DFT results

bare Cu(111) facet, reaction Pt(MeCp)Me3 → Pt(MeCp)Me2* + Me* (dissociative adsorption), cell cross-section 0.88 nm² parallel to the surface by r²SCAN+rVV10 (remark: crowded by its periodic images) => Bader charge of the reacting Cu atom at the transition state 0.16 e, Bader charge of the reacting Pt atom at the transition state 0.23 e, Bader charge of the reacting C atom at the transition state -0.36 e